Computed values

With r2SCAN meta-GGA, we obtain for Cu1 Nb1 Ni1 (space group P6/mmm, #191) a real part of the dielectric function at 633 nm of 7.1 and an imaginary permittivity ε″ at 633 nm of 30. Calculations on CrCo2Rh (space group I-4m2) with r2SCAN meta-GGA yield a real part of the dielectric function at 633 nm of -0.83 and an imaginary permittivity ε″ at 633 nm of 35. With r2SCAN meta-GGA, we obtain for Cu3 Ni1 (space group Fm-3m, #225) a real part of the dielectric function at 633 nm of -11 and an imaginary permittivity ε″ at 633 nm of 18. Calculations on In1 Pd8 Pt2 (space group C2/m, #12) with r2SCAN meta-GGA yield a real part of the dielectric function at 633 nm of -16 and an imaginary permittivity ε″ at 633 nm of 19. Calculations on Nb1 Ru2 Ti1 (space group Fm-3m, #225) with r2SCAN meta-GGA yield a real part of the dielectric function at 633 nm of 21 and an imaginary permittivity ε″ at 633 nm of 25. With r2SCAN meta-GGA, we obtain for Au5 Pd6 Zn1 (space group Cmmm, #65) a real part of the dielectric function at 633 nm of -9.8 and an imaginary permittivity ε″ at 633 nm of 18. Calculations on Co4 Ge6 Y1 (space group I-42m, #121) with r2SCAN meta-GGA yield a real part of the dielectric function at 633 nm of 19 and an imaginary permittivity ε″ at 633 nm of 21. Calculations on Co1 Ga1 Ru1 Zn1 (space group I-4m2, #119) with r2SCAN meta-GGA yield a real part of the dielectric function at 633 nm of -5.6 and an imaginary permittivity ε″ at 633 nm of 19. Calculations on Au5 Ca1 Zn1 (space group I-4m2, #119) with r2SCAN meta-GGA yield a real part of the dielectric function at 633 nm of -12 and an imaginary permittivity ε″ at 633 nm of 20. With r2SCAN meta-GGA, we obtain for Hf1 In1 Pt1 (space group P-62c, #190) a real part of the dielectric function at 633 nm of 11 and an imaginary permittivity ε″ at 633 nm of 27. With r2SCAN meta-GGA, we obtain for Ni8SiP2 (space group Immm) a real part of the dielectric function at 633 nm of -7.8 and an imaginary permittivity ε″ at 633 nm of 18. With r2SCAN meta-GGA, we obtain for Ga4 Ir1 Ni1 Sc2 (space group Amm2, #38) a real part of the dielectric function at 633 nm of -0.07 and an imaginary permittivity ε″ at 633 nm of 20. Calculations on Cr2 Mn1 Ru1 (space group Pmmm, #47) with r2SCAN meta-GGA yield a real part of the dielectric function at 633 nm of 6.8 and an imaginary permittivity ε″ at 633 nm of 25. Calculations on ErPtGa (space group Pnma) with r2SCAN meta-GGA yield a real part of the dielectric function at 633 nm of -1.5 and an imaginary permittivity ε″ at 633 nm of 12. With r2SCAN meta-GGA, we obtain for Ba1 Ni2 P3 (space group Cmcm, #63) a real part of the dielectric function at 633 nm of -2.2 and an imaginary permittivity ε″ at 633 nm of 16. With r2SCAN meta-GGA, we obtain for AgInSn3 (space group C2/m) a real part of the dielectric function at 633 nm of -27 and an imaginary permittivity ε″ at 633 nm of 29. With r2SCAN+rVV10, we obtain for Rb1 Sb1 Te3 Zn1 (space group Cmcm, #63) a real part of the dielectric function at 633 nm of 13 and an imaginary permittivity ε″ at 633 nm of 5.3. Calculations on Ru2 Sn3 Sr1 (space group Cmcm, #63) with r2SCAN meta-GGA yield a real part of the dielectric function at 633 nm of -0.15 and an imaginary permittivity ε″ at 633 nm of 11. Calculations on Ag1 Mg3 Pd3 Zn2 (space group P-62m, #189) with r2SCAN meta-GGA yield a real part of the dielectric function at 633 nm of -8.3 and an imaginary permittivity ε″ at 633 nm of 15. With r2SCAN meta-GGA, we obtain for CaCuGa4 (space group Cmcm) a real part of the dielectric function at 633 nm of -22 and an imaginary permittivity ε″ at 633 nm of 33. With r2SCAN meta-GGA, we obtain for Rh6 Sn1 V1 (space group P4/mmm, #123) a real part of the dielectric function at 633 nm of -17 and an imaginary permittivity ε″ at 633 nm of 54. Calculations on Al1 Rh1 Yb1 (space group Pnma, #62) with r2SCAN meta-GGA yield a real part of the dielectric function at 633 nm of -3.9 and an imaginary permittivity ε″ at 633 nm of 17. Calculations on Tb2B2C3 (space group Cmmm) with r2SCAN meta-GGA yield a real part of the dielectric function at 633 nm of 3.2 and an imaginary permittivity ε″ at 633 nm of 19. With r2SCAN meta-GGA, we obtain for Al2 Ba1 Mg6 (space group P4/mmm, #123) a real part of the dielectric function at 633 nm of -18 and an imaginary permittivity ε″ at 633 nm of 23.